Mn substituting for Al (Mn_Al) in cubic nickel monoaluminide (Pm-3m, cubic) was studied in RPBE + defect scattering theory (remark: not checked against measurements), where its specific residual resistivity (dilute limit) equals 3.05 μΩ cm per at.%.

An O atom (bonded to 3 In and 1 Zn at 1.96 to 2.42 Å) in amorphous InZnO_x (In/Zn = 5/1) (defect-free, melt-quenched sample 1) was studied in HSE06 on r²SCAN geometries (remark: such values missed their lab check; a learned potential made the glass), where its ¹⁷O quadrupolar coupling constant C_Q equals 3.24 MHz.

the gas-phase ion-pair formation e⁻ + ZnF(acac) → ZnF⁻ + acac⁺ (rearranged) + e⁻ (acac: acetylacetonato) was studied in ωB97M-V//ωB97X-D3(BJ) (remark: not checked against measurements), where its reaction threshold energy from thermochemistry at 0 K equals 10.38 eV.

Within ωB97M-V/C-PCM//B3LYP-D4, the aqueous cleavage of the Si-O bond of SiF3-OSi(OH)F2 (a cluster model of SiO2) by OH⁻ (3 further explicit waters, etchant at 1 mol/L, associative path) (remark: this method missed its lab check; no saddle was found, so a constrained structure stands in for it) is found to have an activation free energy from the separated reactants to the first transition state (Si–O bond formation) at 25 °C of -42.8 kJ mol⁻¹.

Within HSE06 + Boltzmann transport with a constant mean free path, monoclinic NiPZr2 (P21/m, monoclinic) (geometry optimized at the r²SCAN level, axis convention b < a < c) (remark: not checked against measurements) is found to have a transverse orbital magnetoresistance ratio averaged over three axes for field times mean free path of 100 T nm of 1.6 %, a transverse orbital magnetoresistance ratio averaged over three axes for field times mean free path of 1000 T nm of 39 %, an orbital Δρ∥/ρ0 averaged over three axes at Bℓ = 100 T·nm of 0.67 % and an orbital Δρ∥/ρ0 averaged over three axes at Bℓ = 1000 T·nm of 18 %.

The reaction Si-O + NH3 → Si-NH2 + H-O of one molecule with one Si-O bond in normal-density SiO2 continuous random network generated by bond switching (at a representative 1.61 Å Si–O bond, attacked Si coordinated by 4 O, leaving O by 2 Si, Si–O–Si angle 132°, before adsorption of the molecule) was studied in r²SCAN+rVV10 (remark: the glass is a bond-switching model), where its attacked-Si Bader charge equals 3.27 e and its leaving O Bader charge equals -1.64 e.

A full inhibitor layer of diethyl disulfide (bound by Et2S2 → 2 C2H5S*) on bare Ru(0001) surface (inhibitor coverage 2.5 nm⁻² (molecules), 1.57 nm² cell) was studied in r²SCAN+rVV10, where its mean d_S-Ru at the adsorbate-surface interface equals 2.32 Å, its mean net Bader charge of the largest adsorbed fragment per molecule equals -0.36 e and its inhibitor-induced change in the dipole moment of the cell, relative to the uninhibited surface, positive if its positive end points away from the surface equals 2.01 e Å.

the vapor-phase exchange reaction of InCl3 with SiH3N(CH3)2 yielding In(N(CH3)2)Cl2 and SiH3Cl was studied in collision-limit rate theory on CCSD(T)//ωB97X-D3(BJ) (remark: not checked against measurements; no saddle was found, and the real rate may be far lower; the pair may be trapped as a complex), where its upper-bound log₁₀[k∞(100 °C)/(cm³ molec⁻¹ s⁻¹)] equals -15.3, its upper-bound log₁₀[k∞(200 °C)/(cm³ molec⁻¹ s⁻¹)] equals -14.2, its upper-bound log₁₀[k∞(300 °C)/(cm³ molec⁻¹ s⁻¹)] equals -13.4 and its upper-bound log₁₀[k∞(400 °C)/(cm³ molec⁻¹ s⁻¹)] equals -12.9.

the reaction C2F3I(g) + e⁻ → C2F3(g) + I⁻(g) (parent molecule: trifluoroiodoethylene) was studied in CCSD(T)//ωB97X-D3(BJ) (remark: not checked against measurements), where its reaction threshold energy from thermochemistry at 0 K equals -0.08 eV.

Within DD-PBE0, interstitial O in amorphous In-Ga oxide (In:Ga = 2:1) (at a site where it rests at charge 0 as a peroxide ion, with O bonded to Ga at 2.02 Å, Ga at 2.02 Å, In at 2.30 Å, and O bonded to In at 2.20 Å, In at 2.21 Å, Fermi level at the conduction band minimum, against ½O2) (remark: a learned potential made the glass; not checked against measurements, and a related check on crystals missed; a single hole may be bound too weakly; one site in one model) is found to have an E_form, charge state -1 of 0.29 eV.

the gas-phase reaction Al(CH3CH(CH2)CH3)3 → Al(CH3CH(CH2)CH3)2(CH3CHCH2) + CH3 was studied in a collision-limit estimate on r²SCAN-D4//PBE0-D3(BJ) with Lindemann falloff (remark: not checked against measurements), where its upper bound on the rate constant as log10(k/s⁻¹), 300 °C, 100 Pa N2 equals -5.9.

An H atom (of a hydroxyl; nearest O at 0.982 and 1.93 Å; its O has Ga at 1.86 Å (which has 5 O), In at 2.14 Å (5 O)) at interstitial H (charge -1; as a hydroxyl; nearest metals Ga at 2.3 Å, In at 2.8 Å, In at 2.9 Å, In at 3.2 Å and In at 3.3 Å) in amorphous InGaZnO4 was studied in HSE06 on r²SCAN geometries (remark: such values missed their lab check, which had only other elements; a learned potential made the glass; it may ionize in a larger cell; metals trap two of the electrons, and in HSE06 such forms are almost never as stable as charge +1), where its ²H C_Q equals 0.244 MHz and its asymmetry parameter η of the electric field gradient tensor equals 0.08.

Within r2SCAN, an O atom (bonded to 1 In and 3 Zn; to 2 In and 3 Zn without the defect; 3.25 Å from the defect) at an O vacancy (charge +2; the missing O was bonded to 1 In and 3 Zn; nearest metals Zn at 2.0 Å, Zn at 2.0 Å, Zn at 2.3 Å, In at 2.7 Å and In at 3.3 Å) in amorphous In-Zn oxide (In:Zn = 2:1) (remark: not checked against measurements; a learned potential made the glass; without the cell's charged background, about 0.2 eV higher per unit of positive charge; with the core hole its sign may differ) is found to have an initial-state contribution to the O 1s binding energy shift from the average over O atoms in the defect-free film of 0.29 eV and a change in the atom's initial-state O 1s binding energy on introducing the defect of -0.06 eV.

The reaction Hf(NMe2)4 → HfC8H24N4(H)* (in which the surface's O-H bond parts, with what it took from the surface in brackets; Hf(NMe2)4 = tetrakis(dimethylamido)hafnium) at a full inhibitor layer of (dimethylamino)trimethylsilane (bound by SiMe3(NMe2) + H* → SiC3H9* + C2H7N; 2.5 per nm²), less one molecule per cell, on a-HfO2 with a surface OH coverage of 6.7 per nm² (1.19 nm² surface unit cell) was studied in optB88-vdW//r²SCAN+rVV10 (remark: not checked against measurements; from a constrained structure, not a true saddle; one patch of a glass that a learned potential made), where its ETS relative to the separated reactants equals -1.06 eV, its Ea from the adsorbed state equals 0.27 eV and its TS energy on the inhibited surface relative to that on the uninhibited surface, each at its best site equals 1.21 eV.

HBr adsorbed on Si-terminated tetragonal MoSi2(112) was studied in rev-vdW-DF2 (remark: this method missed its lab check on binding energies), where its ΔG_ads (harmonic approximation, 200 °C, 10 Pa) equals 0.70 eV, its ΔG_ads (harmonic approximation, 300 °C, 10 Pa) equals 0.90 eV and its ΔG_ads (harmonic approximation, 400 °C, 10 Pa) equals 1.11 eV.

W substituting for Rh at the Σ5 (310)[001] symmetric tilt grain boundary in CsCl-type RhAl (one solute atom per 0.84 nm²) was studied in r2SCAN (remark: not checked against measurements), where its Rice-Wang change in work of separation per solute atom, solute at its most stable site on either fracture surface (negative if embrittling) equals 0.85 eV, its areal change in separation energy caused by the solute, for the most favorable site on either fracture surface equals 0.16 J m-2 and its E(solute at its most stable site on either fracture surface) − E(solute substituted in bulk RhAl) equals -0.03 eV.

A surface Ni atom (bonded to H and 5 Si, and to Si of the adsorbate; 0.2 Å above the adsorbate-free surface's top heavy atom) beside intact adsorbed trisilylamine on clean NiSi(010) slab (Miller indices referred to the Pnma cell with b shortest) (θ = 0.89 nm⁻²) was studied in PBEsol ΔSCF on r²SCAN+rVV10 geometries (remark: its lab check passed, but had no case like this; the thin slab distorts; the surface is metastable, as it has a lower form; partly dissociated, with a bond stretched by over 18%; its calibration, in a metal, may not carry over; at best metastable, as a reacted form is lower), where its binding energy of the Ni 2p3/2 photoemission line (zero at the Fermi level, calibrated using one measured line) equals 853.15 eV.

an isolated pair of neutral Rh and Pt atoms (lowest electronic state found, spin-unrestricted) was studied in scalar-relativistic r²SCAN, where its ⟨S²⟩ at 1.5 Å equals 3.77, its ⟨S²⟩ at 1.6 Å equals 3.77, its ⟨S²⟩ at 1.8 Å equals 3.77, its ⟨S²⟩ at 2 Å equals 3.77 and its ⟨S²⟩ at 2.2 Å equals 3.77.

the elementary step Al(C2H5)3I* + ScI2* → Al(C2H5)2I* + Sc(C2H5)I2* on Al/Sc-terminated Al3Sc(111) was studied in harmonic transition-state theory on RPBE//rev-vdW-DF2 (remark: an adsorbate has partly split; the saddle is only one stage's, and another may be higher; DFT didn't follow the whole path), where its log10 of the reverse rate constant in s⁻¹ at 300 °C, per site at unit coverages equals 4.6.

Within PBEsol, Ga at an interstitial site (Ga_i) in w-aluminum nitride (in the lowest-lying minimum on its diffusion path) (remark: a rival form or path lies close; not checked against measurements) is found to have a lowest eigenvalue of the elastic dipole tensor in charge state +1, with the Fermi level at the VBM (positive for lattice expansion) of 9.1 eV, an intermediate principal value of the force dipole tensor (elastic dipole, positive for dilation of the crystal) in the +1 charge state, EF at the valence band top of 16.6 eV and a highest elastic dipole principal value for the defect with charge +1, Fermi level at the top of the valence band (expansion positive) of 36.6 eV.

An O atom (bonded to 4 Zn; 3.46 Å from the defect) at an O vacancy (charge +2; the missing O was bonded to 2 In and 1 Zn; nearest metals Zn at 2.1 Å, In at 2.4 Å, In at 2.4 Å, Zn at 3.0 Å and In at 3.3 Å) in amorphous In-Ga-Zn-O (In:Ga:Zn = 5:1:6) was studied in HSE06 on r²SCAN geometries (remark: such values missed their lab check; a learned potential made the glass; includes a lasting rearrangement of the glass), where its ¹⁷O quadrupolar coupling constant C_Q equals 1.37 MHz.

Zr on W's site in amorphous WN (mean over sites) was studied in RPBE on r²SCAN geometries (remark: not checked against measurements; a learned potential made the glass), where its E_sub with μ_Zr and μ_W set to the bulk elements equals -2.50 eV.

An O atom (bonded to 2 Si at 1.61 to 1.62 Å with an angle of 117°; 2.5 Å into the amorphous SiO2 from the interface) in a stack of orthorhombic-phase (100) HfO2 on top of a-SiO2 was studied in HSE06 (remark: one small model of the interface), where its q_O (IAO, ground state) equals -0.92 e.

the gas-phase dissociation Ga(EtCp)Me⁺ → GaMe + EtCp⁺ was studied in ωB97M-V//ωB97X-D3(BJ) (remark: not checked against measurements; a ground state's spin is unsure), where its D(0 K) equals 3.88 eV.

an Au monomer at an A step, the kind with square microfacets, on Au(111) was studied in transition-state theory on PBEsol with r²SCAN+rVV10's prefactor (remark: the same calculation in r2SCAN+rVV10 missed its lab check on barriers), where its ledge-diffusion hop rate per path along the step bottom at 25 °C equals 3000 s⁻¹, its ledge-diffusion hop rate per path along the step bottom at 100 °C equals 190000 s⁻¹, its ledge-diffusion hop rate per path along the step bottom at 250 °C equals 2.1e+07 s⁻¹ and its ledge-diffusion hop rate per path along the step bottom at 400 °C equals 2.9e+08 s⁻¹.

A free-standing 0.46 nm diameter [010] nanowire of orthorhombic platinum silicide (Pnma, orthorhombic) (4 atoms per unit cell, composition Pt2Si2, T = 300 K, transport along the wire axis) was studied in PBEsol + non-self-consistent spin-orbit coupling on rescaled r²SCAN geometries (remark: not checked against measurements; the relaxation wasn't fully converged; functionals differ widely on its moments; its moments gain little, and may vanish with more k-points), where its ballistic conductance equals 4.22 G₀, its ballistic conductance per unit area equals 1.97 ×10¹⁵ S/m², its ballistic conductance per unit area relative to bulk equals 4.85 and its σ/σ_bulk in the constant relaxation time approximation with τ = τ_bulk equals 3.78.

Within optB88-vdW//r²SCAN+rVV10, the reaction N-H* + Si3H8 → N-SiH(SiH3)2* + H2 on amorphous Si3N4 with 4.3 NH2 and 4.3 NH per nm² (1.16 nm² cell) (remark: not checked against measurements; its edge-sharing tetrahedra may be unusually reactive; one patch of a glass that a learned potential made; the slab has a lower form) is found to have a reaction energy from the separated reactants to the adsorbed products of -0.90 eV, an overall energy change of reaction from isolated reactants to isolated products of -0.78 eV and a gaseous product desorption energy of 0.12 eV.

strontium- and silicon-codoped wurtzite AlN, with 12.5% and 12.5% of cation sites occupied, respectively (zero stress, one Al36Sr6Si6N48 special quasirandom structure (SQS)) was studied in r²SCAN+rVV10, where its V per cation equals 22.47 Å^3, its axial ratio c/a equals 1.603 and its average internal structural parameter u equals 0.3817.

a wurtzite-type GaN(0001) capacitor with Si-terminated NiSi2(111) electrodes at zero bias (8 cation planes thick, fluorite-type NiSi2 strained to fit the film, abrupt single-domain model, at the interface that the polarization points toward) was studied in r²SCAN+rVV10 (remark: not checked against measurements), where its Ga(film)–Si(electrode) contacts per unit interface area equals 8.6 per nm², its shortest Ga(film)–Si(electrode) distance equals 2.44 Å, its average Ga(film)–Si(electrode) contact distance equals 2.44 Å, its Ga(film)–Ni(electrode) contacts per unit interface area equals 2.9 per nm², its shortest Ga(film)–Ni(electrode) distance equals 2.69 Å and its average Ga(film)–Ni(electrode) contact distance equals 2.69 Å.

Within r²SCAN+rVV10//rev-vdW-DF2, the reaction Ir(EtCp)(chd)(g) → Ir(s) + 35/4 C(s) + 17/4 CH4(g) (chd: 1,3-cyclohexadiene) (remark: this method missed its lab check, putting depositions too far uphill) is found to have a reaction energy (electronic) of -5.75 eV, a free energy of reaction, ΔGr, at 200 °C and a partial pressure of 1 bar for each gas of -7.93 eV, a free energy of reaction, ΔGr, at 300 °C and a partial pressure of 1 bar for each gas of -8.33 eV and a free energy of reaction, ΔGr, at 400 °C and a partial pressure of 1 bar for each gas of -8.71 eV.

interstitial O at the coincidence interface of Al3Sc(111) with Ru(0001) (one solute atom per 0.87 nm², matched at 3:13 surface cells, rotated by 16.1°, Ru strained by 2.7% and 2.7%) was studied in RPBE (remark: the same calculation in r2SCAN missed its lab check; an idealized interface, with no sites tried inside the Ru; the conductor would break within itself first), where its change in ideal work of separation per segregant atom, Rice-Wang thermodynamic model, segregant on the Ru fracture surface (negative if embrittling) equals 0.28 eV.

Within r2SCAN, As on N's site next to P on N's site in wurtzite GaN (P63mc) (charge +2, C1 symmetry, atom: the defect's P, with 4 Ga and 1 As as neighbours) is found to have an on-site IFC along the stiffest principal axis (rest of the lattice fixed) of 20.7 eV/Å², a middle eigenvalue of the on-site force-constant matrix with all other atoms held fixed of 19.4 eV/Å² and a smallest eigenvalue of the on-site force-constant matrix with all other atoms held fixed of 8.09 eV/Å².